DFT results

We ran PBE on LiFe6Ge3Si in R3m (uniaxially strained by -3.6% along [0001]) and found that its calculated band gap is 0.00 eV.
When the tantalum vanadium sulfide TaVS5 in I4mm is calculated with PBE+U, the calculated band gap is 0.00 eV.